{"formula": "amorphous SiO₂ with 4.1×10¹⁴ OH/cm²", "case": "reaction O-[C4H12NSi]* + HfCl4 → O-HfCl3* + [C4H12NSi]Cl at a full inhibitor layer of bis(dimethylamino)dimethylsilane (bound by SiMe2(NMe2)2 + H* → SiC4H12N* + C2H7N; 2.1 per nm²), A = 1.45 nm², P = 10 Pa", "xc": "transition-state theory on HSE06-D3(BJ)//r2SCAN+rVV10", "remark": "not checked against measurements; from a constrained structure, not a true saddle; one patch of a glass that a learned potential made; other bonds change too; the slab has a lower form; with estimated vibrations", "log10 of the net rate per site in s⁻¹ at 150 °C, ignoring competing reactions": -4.7, "log10 of the net rate per site in s⁻¹ at 250 °C, ignoring competing reactions": -4.0, "log10 of the net rate per site in s⁻¹ at 350 °C, ignoring competing reactions": -3.5}
{"formula": "NH₂/NH-terminated amorphous Si₃N₄ (4.3 NH₂/nm², 4.3 NH/nm²)", "case": "reaction NH2* + PhSH → SPh* + NH3 (PhSH = benzenethiol), A = 1.16 nm², P = 10 Pa", "xc": "transition-state theory on optB88-vdW//r2SCAN+rVV10", "remark": "r2SCAN+rVV10 missed its lab check on sticking probabilities; a lower path may exist; its edge-sharing tetrahedra may be unusually reactive; one patch of a glass that a learned potential made; the slab has a lower form", "log10 of the net rate per site in s⁻¹ at 150 °C, ignoring competing reactions": -3.6, "log10 of the net rate per site in s⁻¹ at 250 °C, ignoring competing reactions": -3.1, "log10 of the net rate per site in s⁻¹ at 350 °C, ignoring competing reactions": -2.7, "log10 of the net rate per site in s⁻¹ at 450 °C, ignoring competing reactions": -2.5}